Simulation summary

hydroxylated wz-ZnO(0001) (5.6 μ-OH nm⁻²), surface Zn atom (bonded to 3 O, and to N of the adsorbate; 1.2 Å below the adsorbate-free surface's top heavy atom) beside intact adsorbed SiMe3(NMe2), coverage 0.92 × 10¹⁴ cm⁻² by PBEsol ΔSCF on r²SCAN+rVV10 geometries (remark: its lab check passed, but had no case like this; the slab has an unscreened polarization field; the slab's own field lowers the top's lines by roughly 0.2 eV against the substrate's; its calibration, in a metal, may not carry over; a bond of the surface opens) -> Zn 2p3/2 core ionization energy (relative to the vacuum level of the surface with no adsorbate, calibrated using one experimental peak) 1024.71 eV